DFT results

Q: What does r2SCAN molecular dynamics give for the recoil ejection of HfCl from the surface of aminated monoclinic HfO2(001), with 3.8 bridging NH2 and 3.8 bridging OH per nm², then modified (added HCl: 1.9 per nm²) (outward-normal kick to the whole HfCl group incl. shared ligands, 6 Hf-O and 1 Cl-Hf bonds to the surface, Hf 3.18 Å below the highest atom, 1.06 nm² cell, 0 K, one trajectory, 25.11 eV recoil, departing fragment = kicked atoms plus ligands that stayed on them, minus any that broke away) (remark: may be off, as the trajectory didn't conserve energy well)?
A: The rise of the departing fragment at 104.8 fs is 3.51 angstrom, the rise of the departing fragment at 133.3 fs is 4.00 angstrom, the rise of the departing fragment at 167.43 fs is 4.50 angstrom, the rise of the departing fragment at 204.72 fs is 5.00 angstrom, the rise of the departing fragment at 255.43 fs is 5.50 angstrom and the rise of the departing fragment at 309.36 fs is 6.00 angstrom.

Task: estimate the LAK on r2SCAN geometries result for an In atom (bonded to 5 O; to 6 O without the defect; 2.63 Å from the defect) at an O vacancy (charge +2; the missing O was bonded to 1 In, 1 Ga and 2 Zn; nearest metals Ga at 2.5 Å, In at 2.6 Å, Zn at 2.6 Å, Zn at 3.4 Å and Ga at 3.5 Å) in amorphous mixed oxide of indium, gallium and zinc in the atomic proportions 1:2:1 (remark: such values missed their lab check, which had only other elements; a learned potential made the glass).
Answer: ¹¹⁵In quadrupolar coupling constant C_Q 169 MHz

Q: What does r²SCAN give for an added sulfur atom in amorphous Ta2N (mean across models, saddle point controlling the easiest unbounded migration path) (remark: a learned potential made the glass)?
A: The first-neighbour distance of S is 2.28 angstrom and the Nc of S is 6.

Task: estimate the rev-vdW-DF2//r2SCAN+rVV10 result for the reaction La* + dmpe(g) → La(dmpe)* (dmpe = 1,2-bis(dimethylphosphino)ethane) at a top La atom (originally bonded to 8 Cl) on LaCl3(10-10) (lateral cell area of 1.96 nm²) (remark: not checked against measurements).
Answer: reaction energy of the ligand's uptake -1.96 eV

Q: What does rev-vdW-DF2//r2SCAN+rVV10 give for the removal of one surface atom as Rh(g) on N/Rh(100) with 13.9 N atoms nm⁻² adsorbed on the originally clean surface (lateral cell area of 1.15 nm²) (remark: not checked against measurements; a rebuilt layer, which a real surface needn't reach; an upper bound; r2SCAN+rVV10's magnetism here may be an artefact)?
A: The minimum removal energy over the sites sampled, any ligands coming from the surface is 7.17 eV.

Task: estimate the r2SCAN+rVV10 result for N,N-dimethylsilylamine adsorbed on clean Cu(110) (molecular adsorbate, areal density 0.93 nm⁻²) (remark: at best metastable, as a reacted form is lower in r2SCAN+rVV10).
Answer: Bader charge on the adsorbate (net, positive for electron loss) -0.30 e and adsorbate-induced work function change -0.61 eV

Q: What does HSE give for Al_{Si}-Al_{Si} in sinoite (Si2N2O) (charge 0, spin 1, about C1 symmetry, nucleus: Si with 1 O at 1.61 Å and 3 N at 1.71 to 1.73 Å, 1.73 Å from the atom with the most spin) (remark: the isotropic part lacks core polarization)?
A: The Si-29 contact hyperfine constant is 14.4 MHz and the ²⁹Si anisotropic HFCC A_aniso (A∥ = A_iso + 2A_aniso) is -0.30 MHz.

Task: estimate the r2SCAN ΔSCF on r2SCAN+rVV10 geometries result for an F atom (in F4Mo; bonded to Mo; F-Mo 1.82 Å) of reacted MoF6 (split into F3Mo (on N) and 3 × F (on Si)) on clean β-Si3N4(0001) slab (θ = 0.67 nm⁻²) (remark: not checked against measurements; the surface is metastable, as it has a lower form; other products may be lower).
Answer: F 1s binding-energy shift excluding final-state relaxation, relative to F bound to Mo in gaseous MoF6 0.42 eV

Task: estimate the GGA-PBEsol result for the band of the bend of OH bonded to Hf and Si (one mode per cell) at the reacting site after the step O-HfCl3* + H2Se → O-HfCl2(SeH)* + HCl (earlier: HfCl4 binds at O-H and loses Cl as HCl) on (101) surface of α-cristobalite SiO2 with 4.9 Q³ silanols/nm² (lateral cell size 1.6 nm²) (remark: not checked against measurements; the product may have lower forms).
Answer: IR intensity per cell from the dynamic dipole normal to the surface 79 km/mol

Task: estimate the r2SCAN with half a core hole result for an O atom (neighbours Zn at 1.89 Å (which has 4 O), Zn at 1.91 Å (4 O), In at 2.13 Å (6 O)) in amorphous InGaZnO4 of low density (5.53 g/cm³) (defect-free, quenched sample 8, 1 eV broadening, energy scale calibrated to ZnO's measured peak) (remark: such values missed their lab check; a learned potential made the glass).
Answer: onset energy of the oxygen K-edge NEXAFS spectrum at the 0.25 Mb level 531.40 eV, O K-edge XAS centroid (528–548 eV) 538.33 eV, X-ray absorption peak energy Ep (O K edge, 1st of 4 peaks) 533.8 eV, energy of the 2nd of 4 peaks in the O K-edge XANES 536.2 eV, energy of the 3rd of 4 absorption maxima at the oxygen K edge 538.5 eV and energy of the 4th of 4 peaks in the oxygen K-edge X-ray absorption spectrum 545.8 eV

Task: estimate the r2SCAN ΔSCF on r2SCAN+rVV10 geometries result for an S atom (bonded to C, and to 2 Mo of the surface) of intact adsorbed COS on bare Mo(110) (coverage 0.89 per nm²) (remark: not checked against measurements; partly dissociated, with a bond stretched by over 18%; at best metastable, as a reacted form is lower).
Answer: ΔBE(S 2p3/2) vs. S bonded to C in COS(g) (adsorbate-free surface work function Φ added) -4.15 eV, S 2p3/2 BE shift, initial-state part (adsorbate-free surface WF added, reference: S bonded to C in gas-phase COS) -0.05 eV and electronic relaxation part of the work-function-corrected sulfur 2p3/2 XPS shift vs. S attached to C in COS vapour (Φ of the adsorbate-free surface added) -4.10 eV

Q: What does PBEsol ΔSCF on r2SCAN geometries give for the P_{N} defect in 2H-AlN (charge +4, atom: P with 2 N at 1.76 to 1.88 Å and 4 Al at 2.16 to 2.57 Å, part of the defect) (remark: such values missed their lab check, which had only other elements; metastable, as the same atoms form a lower defect; an unsure alignment)?
A: The P 2p XPS chemical shift vs. P on the Al site (q = +2) is -1.71 eV.

Task: estimate the rev-vdW-DF2//r2SCAN+rVV10 result for the reaction Ga* + 3 HCl(g) + 2 CH3CN(g) → Ga vacancy holding 3 H + GaCl3(CH3CN)2(g) at a top Ga atom (originally bonded to 3 O) on β-Ga2O3 (010), clean surface (lateral cell area of 1.37 nm²) (remark: not checked against measurements; the surface is metastable, as it has a lower form).
Answer: overall reaction energy per atom removed -4.71 eV

Task: estimate the optB88-vdW on rev-vdW-DF2 geometries result for an ordered monolayer of the carboxylic acid C11H5F17O2 (R-COOH → RCOO* + H*, R = 1H,1H,2H,2H-perfluorodecyl, H* on a surface anion) on clean α-Al2O3(1-102) surface (2.74 molecules/nm², 2 per cell) (remark: this kind of calculation missed its lab check; such changes were mostly too negative).
Answer: work function change upon coating (vacuum level shift, no band bending) -0.34 eV

Q: What does r²SCAN give for S on C's site next to Ti on Si's site in 4H-SiC (P63mc) (4H polytype, charge +1, Cs but nearly C3v symmetry)?
A: The mean S–Si distance (defect S to 3 Si neighbours) is 2.174 angstrom and the total spin magnetic moment is 1 μ_B.

Q: What does TASK on r2SCAN geometries give for Sb_Mg-doped MgZnO2 (Pmc21) at 6.25% site fraction, 1.3×10²¹ Sb/cm³ (ordered alloy, periodic neutral dopants, undoped r2SCAN lattice parameters, site sym. m, w/o SOC) (remark: not checked against measurements; another form is close in energy, and other methods may prefer it)?
A: The EF relative to the CB edge (undoped host, equal number of excess electrons, jellium countercharge) is 1.032 eV.